First-principles data

BiC₂Lu₄Sn in P6̄m2; PET-OMat-S (machine-learned potential); G_VRH 54.69 GPa; Hill-averaged Young's modulus 134.5 GPa; C11 164.9 GPa; C12 48.84 GPa; C13 37.47 GPa; C33 168.6 GPa
In3Al2P2Sb3 in R3m; PET-MAD-S 1.6 (machine-learned potential); G_VRH 25.13 GPa; Hill-averaged Young's modulus 65.27 GPa; C11 86.32 GPa; C12 35.14 GPa; C13 33.97 GPa; C33 109.9 GPa
HgO₄Rh₂ in Fd3̄m; PET-MAD-S 1.6 (machine-learned potential); G_VRH 33.91 GPa; Hill-averaged Young's modulus 95.28 GPa; C11 195.7 GPa; C12 152.8 GPa; C44 46.08 GPa; Poisson's ratio (Voigt–Reuss–Hill average) 0.405
Ba₄PdPtSr₆ in C2/m; PET-OMAD-S (machine-learned potential); G_VRH 9.13 GPa; Hill-averaged Young's modulus 22.23 GPa; highest phonon frequency at q = 0 for the cell used in the calculation 140.7 1/cm; E_mix (ref. Ba₂Sr₃Pd and Ba₂Sr₃Pt, both Immm) -0.906 meV per atom; Poisson's ratio (Voigt–Reuss–Hill average) 0.217; longitudinal wave velocity of the polycrystalline aggregate 2.503 km s⁻¹
Ga₂In₄P₃Sb₃ in Pmm2; DFT-PBEsol; G_VRH 26.97 GPa; Hill-averaged Young's modulus 69.74 GPa; Poisson's ratio (Voigt–Reuss–Hill average) 0.293; HV (empirical estimate) 4.073 GPa; longitudinal wave velocity of the polycrystalline aggregate 4.180 km s⁻¹; polycrystalline shear wave velocity 2.263 km s⁻¹
Ti4Rh3Au5 in C2/m; PET-OMat-S (machine-learned potential); G_VRH 52.31 GPa; Hill-averaged Young's modulus 141.5 GPa; highest phonon frequency at q = 0 for the cell used in the calculation 243.0 1/cm; E_mix (ref. TiRh₂ and TiAu₂, both Cmmm) -10.29 meV per atom; Poisson's ratio (Voigt–Reuss–Hill average) 0.353; longitudinal wave velocity of the polycrystalline aggregate 4.249 km s⁻¹
TaWNb in Amm2; SevenNet-0 (machine-learned potential); G_VRH 38.25 GPa; Hill-averaged Young's modulus 108.9 GPa; Poisson's ratio (Voigt–Reuss–Hill average) 0.424; longitudinal wave velocity of the polycrystalline aggregate 4.460 km s⁻¹; polycrystalline shear wave velocity 1.624 km s⁻¹; elastic Debye temperature θD 211.6 K; vs expt.: TaWNb (bcc, Im-3m): Young's modulus = 316.7 GPa (film, nanoindentation)
CSc₆Sn₂ in P3̄m1; MACE-MPA-0 (machine-learned potential); G_VRH 42.16 GPa; Hill-averaged Young's modulus 101.5 GPa; C11 134.6 GPa; C12 30.47 GPa; C13 19.70 GPa; C33 109.8 GPa
Ca₂HgSi in Fm3̄m; DFT-HSE06; G_VRH 32.65 GPa; Hill-averaged Young's modulus 78.24 GPa; C11 92.84 GPa; C12 18.39 GPa; C44 29.91 GPa; Poisson's ratio (Voigt–Reuss–Hill average) 0.198
Ag₂AlCu in Pmmm; MACE-MPA-0 (machine-learned potential); G_VRH 29.88 GPa; Hill-averaged Young's modulus 81.08 GPa; Poisson's ratio (Voigt–Reuss–Hill average) 0.357; longitudinal wave velocity of the polycrystalline aggregate 4.063 km s⁻¹; polycrystalline shear wave velocity 1.917 km s⁻¹; elastic Debye temperature θD 256.8 K
SrMgC2O6 in R-3; DFT-PBEsol; G_VRH 36.86 GPa; Hill-averaged Young's modulus 96.96 GPa; C11 190.7 GPa; C12 68.83 GPa; C13 57.84 GPa
FeRh₄ in I4/m; MACE-MPA-0 (machine-learned potential) (remark: not the ground state); G_VRH 130.2 GPa; Hill-averaged Young's modulus 332.6 GPa; C11 393.0 GPa; C12 155.9 GPa; C13 193.2 GPa; C33 365.6 GPa
IrTa₂W in Fm3̄m; SevenNet-l3i5 (machine-learned potential); G_VRH 41.84 GPa; Hill-averaged Young's modulus 119.4 GPa; C11 286.3 GPa; C12 261.4 GPa; C44 88.38 GPa; Poisson's ratio (Voigt–Reuss–Hill average) 0.426
Al₃Cu₂PtRh₂ in Cmm2; PET-MAD-S 1.6 (machine-learned potential); G_VRH 56.50 GPa; Hill-averaged Young's modulus 152.3 GPa; Poisson's ratio (Voigt–Reuss–Hill average) 0.348; longitudinal wave velocity of the polycrystalline aggregate 5.089 km s⁻¹; polycrystalline shear wave velocity 2.456 km s⁻¹; elastic Debye temperature θD 345.2 K
MgZn4Te5 in I-4; MACE-MPA-0 (machine-learned potential); G_VRH 18.02 GPa; Hill-averaged Young's modulus 47.49 GPa; C11 62.94 GPa; C12 31.10 GPa; C13 36.35 GPa; C33 57.91 GPa
Rb2Ga2Br5Cl in P1; DFT-PBEsol; G_VRH 3.00 GPa; Hill-averaged Young's modulus 8.01 GPa; highest phonon frequency at q = 0 for the cell used in the calculation 328.8 1/cm; E_mix (ref. RbGaCl₃ and RbGaBr₃, both C2/m) 0.143 meV per atom; Poisson's ratio (Voigt–Reuss–Hill average) 0.333; longitudinal wave velocity of the polycrystalline aggregate 1.852 km s⁻¹
Al₄TaZr in F4̄3m; PET-MAD-S 1.6 (machine-learned potential); G_VRH 107.0 GPa; Hill-averaged Young's modulus 253.2 GPa; C11 277.6 GPa; C12 60.99 GPa; C44 106.1 GPa; Poisson's ratio (Voigt–Reuss–Hill average) 0.183
FeGa₂Ni₅ in I4/mmm; PET-OMat-S (machine-learned potential); G_VRH 66.93 GPa; Hill-averaged Young's modulus 175.7 GPa; highest phonon frequency at q = 0 for the cell used in the calculation 289.9 1/cm; Poisson's ratio (Voigt–Reuss–Hill average) 0.312; longitudinal wave velocity of the polycrystalline aggregate 5.296 km s⁻¹; polycrystalline shear wave velocity 2.766 km s⁻¹
BiIn₄Ni in P4/mmm; PET-OMat-S (machine-learned potential); G_VRH 15.79 GPa; Hill-averaged Young's modulus 42.68 GPa; C11 71.72 GPa; C12 35.94 GPa; C13 32.48 GPa; C33 88.06 GPa
Ba₆MoO₁₂W in R3̄; DFT-PBEsol; G_VRH 23.31 GPa; Hill-averaged Young's modulus 64.30 GPa; C11 130.2 GPa; C12 67.04 GPa; C13 71.89 GPa; C33 116.0 GPa
AlGa₂Pt₉ in P3̄m1; PET-OMat-S (machine-learned potential); G_VRH 72.61 GPa; Hill-averaged Young's modulus 195.3 GPa; highest phonon frequency at q = 0 for the cell used in the calculation 223.9 1/cm; E_mix (ref. Pt₃Al and Pt₃Ga, both Pm3̄m) -0.966 meV per atom; Poisson's ratio (Voigt–Reuss–Hill average) 0.345; longitudinal wave velocity of the polycrystalline aggregate 4.185 km s⁻¹
AsBrCl₅Cs₂Na in I4mm; MACE-MPA-0 (machine-learned potential); G_VRH 10.13 GPa; Hill-averaged Young's modulus 25.26 GPa; highest phonon frequency at q = 0 for the cell used in the calculation 240.5 1/cm; E_mix (ref. Cs₂NaAsBr₆ and Cs₂NaAsCl₆, both Fm3̄m) 2.578 meV per atom; Poisson's ratio (Voigt–Reuss–Hill average) 0.246; longitudinal wave velocity of the polycrystalline aggregate 3.031 km s⁻¹
AlFe₈ in I4/mmm; PET-OMat-S (machine-learned potential); G_VRH 78.15 GPa; Hill-averaged Young's modulus 196.8 GPa; C11 203.3 GPa; C12 108.5 GPa; C13 100.7 GPa; C33 199.7 GPa
AgNaNb₆O₁₆ in C2; DFT-PBEsol; G_VRH 48.31 GPa; Hill-averaged Young's modulus 127.2 GPa; highest phonon frequency at q = 0 for the cell used in the calculation 877.0 1/cm; E_mix (ref. AgNb₃O₈ and NaNb₃O₈, both C2/c) 0.536 meV per atom; Poisson's ratio (Voigt–Reuss–Hill average) 0.317; longitudinal wave velocity of the polycrystalline aggregate 5.816 km s⁻¹